Computed values

[PBEsol + Boltzmann transport with a constant mean free path] MoTe2 (P21/m), r2SCAN structure, axes b < a < c (remark: not checked against measurements; without dispersion, so weakly bound layers or chains may lie too far apart): transverse orbital magnetoresistance Δρ/ρ (averaged over three axes, with field times mean free path at 100 T nm) = 4.9 %, transverse orbital magnetoresistance Δρ/ρ (averaged over three axes, with field times mean free path at 1000 T nm) = 150 %, longitudinal orbital magnetoresistance Δρ/ρ (averaged over three axes, with field times mean free path at 100 T nm) = 1.4 %, longitudinal orbital magnetoresistance Δρ/ρ (averaged over three axes, with field times mean free path at 1000 T nm) = 18 %
[PBEsol + non-self-consistent spin-orbit coupling on rescaled r2SCAN geometries] Ir (iridium) (#225), self-supporting film (orientation (110), thickness 1.09 nm), slab of 8 atomic layers, ordered F adlayer (9.5 atoms/nm²) on the top surface, 300 K, transport along [11̄0] (remark: not checked against measurements; functionals differ widely on its moments): ballistic conductance per width (Fermi level shifted by -0.2 eV) = 16.0 G₀/nm, ballistic conductance per width (Fermi level shifted by -0.1 eV) = 16.3 G₀/nm, ballistic conductance per width (Fermi level shifted by +0.1 eV) = 17.8 G₀/nm, ballistic conductance per width (Fermi level shifted by +0.2 eV) = 18.2 G₀/nm
[harmonic transition-state theory on RPBE//rev-vdW-DF2] loss of one F atom from adsorbed MoOF₂ to the Mo(321) surface, leaving MoOF* and F* (remark: no saddle was found on the path): log10 of the forward rate constant in s⁻¹ (200 °C) = 12.2, log10 of the forward rate constant in s⁻¹ (300 °C) = 12.5, log10 of the forward rate constant in s⁻¹ (400 °C) = 12.7, log10 of the backward rate constant in s⁻¹ (300 °C, per site at unit coverages) = 4.7
[transition-state theory on r2SCAN+rVV10 (no better than guessing on published processes)] bare molybdenum(110) versus amorphous SiO₂, OH coverage 4.1 nm⁻², initial uptake of tricarbonyl(trimethylenemethane)ruthenium after the inhibitor pyridine (100 Pa; a full layer wherever it stays), precursor supplied at 10 Pa (remark: this method missed its lab check on sticking probabilities; first steps on ideal surfaces, not a film's selectivity; one patch of a glass that a learned potential made; the reference surface relaxed to a lower form; the slab has a lower form; this approach missed its lab check on selectivity; uptake on Mo(110) may be too high): log10 of the uptake rate on Mo(110) over that on SiO2 (150 °C) = -19.2
[DD-PBE0 on r2SCAN geometries] an extra Ag atom in amorphous As2Se3, Fermi level at mid-gap (remark: the same calculation in r2SCAN missed its lab check; a learned potential made the glass; no lower charge was tried; the guest binds to a flaw of the glass in some cells): most stable charge state = -1 e
[r2SCAN+rVV10] CH occupying one selenium site in suspended monolayer InSe: most stable charge with Fermi level in mid gap = -1 e
[r2SCAN on r2SCAN+rVV10 geometries] Si(100)-(2×1) with one OH and one H coadsorbed on each dimer in a non-alternating arrangement along the row, C atom (in C6H16HfN2; bonded to 3 H and N; one of 2 alike) of the adsorbed product of the step O-H* + O-Hf(NEtMe)3* → (O)2Hf(NEtMe)2* + HNEtMe (earlier: Hf(NEtMe)4 binds at O-H and loses NEtMe as HNEtMe), surface coverage 0.85 nm⁻² (remark: the product may have lower forms): Bader charge of C (ground state) = 0.42 e, Bader charge of C (with the core hole, counting its charge) = -0.75 e, adsorbate's gain of Bader electrons with the core hole (which overstates the charge transfer) = 0.14, range of the initial-state C 1s shifts over the like atoms (highest less lowest) = 0.20 eV
[B2GP-PLYP-D3(BJ)//ωB97X-D3(BJ)] TaCl₄ + rearranged NSi₂H₆⁺ + 2e⁻ channel in the electron ionization of gas-phase TaCl₄(NSi₂H₆) (remark: not checked against measurements): thermochemical threshold energy at 0 K = 9.92 eV